Calculated properties

LaYSc2O6 (Pmn21, no. 31), neutral La vacancy, 40 atoms/cell by r2SCAN+D3(BJ) -> total spin magnetic moment of the cell 3 Bohr magnetons, highest spin moment of any atom 0.659 Bohr magnetons
RbFeO6I (P312), neutral I interstitial, 27-atom cell by DFT-PBEsol -> total spin magnetic moment of the cell 5.085 Bohr magnetons, highest spin moment of any atom 1.519 Bohr magnetons
In3GaAl3P7 (Imm2, no. 44), Hf substitutional on In (site 1 of 3), substituted fraction x = 1/6 by DFT-PBEsol (remark: doubtful) -> total spin magnetic moment of the cell 0.167 Bohr magnetons, highest spin moment of any atom 0.055 Bohr magnetons
CdHgZn2Se4 (Pm, no. 6), Cu substitutional on Hg, substituted fraction x = 1/4 by DFT-r2SCAN (remark: doubtful: the moment doesn't fit the electron count, so bands are partly filled on this k-mesh) -> total spin magnetic moment of the cell 0.852 Bohr magnetons, highest spin moment of any atom 0.256 Bohr magnetons